Computed values

r²SCAN+U gives NaFeO$_{2}$ in #92 an electron DOS effective mass of 7.7 m₀, a CB effective density of states at 300 K of 5.4e+20 per cm³, an energy difference from the first conduction band to the next with the same spin of 0.00 eV, a hole effective mass of 3.8 m₀, a DOS effective mass m*$_{DOS}$ (holes) of 9.1 m₀ and a valence band effective density of states N$_{v}$ at 300 K of 6.9e+20 per cm³.
r²SCAN+rVV10 gives Rb$_{2}$CuGeCl$_{5}$ in #36 a d$_{NN}$(Cu–Cl) of 2.23 Å, a d$_{NN}$(Ge–Cl) of 2.38 Å and a d$_{NN}$(Rb–Cl) of 3.16 Å.
r²SCAN+rVV10 gives KTlPaCl$_{6}$ in #163 an energy separation between the spin-up and spin-down valence band maxima of 2.33 eV and an absolute difference between majority- and minority-spin CBM energies of 0.35 eV.
DFT (r2SCAN) gives Ni$_{2}$NbAl in #194 a bare conduction-electron plasma energy E$_{p}$ of 2.19 eV, an unscreened plasma energy (minimum over polarisation directions) of 1.92 eV, an energy of the lowest plasmon mode of 15.99 eV, an opaque-surface solar absorptance α$_{sol}$ of 46 %, a luminous transmittance of a 10 nm thick film of 13 % and a width of the photon-energy range with hyperbolic dispersion of 0.00 eV.
DFT (r2SCAN) gives Pd$_{5}$Ag$_{2}$Bi$_{2}$ in #12 a volume per atom of 18.2 Å³/atom.
DFT (r2SCAN) predicts that NaAg$_{2}$Bi$_{3}$S$_{6}$ in #12 has a m$_{h}$* (∥ b) of 0.41 m₀, a m$_{h}$* (⊥ ab plane) of 0.47 m₀ and a hole mass along the a-axis of 1.0 m₀.
DFT (r2SCAN) gives antiperovskite Mn$_{3}$IrN a total magnetic moment per atom of 0.00 μB/atom.
DFT (r2SCAN) gives YRhZn$_{4}$ in #216 a VB1–VB2 splitting of 1.56 eV.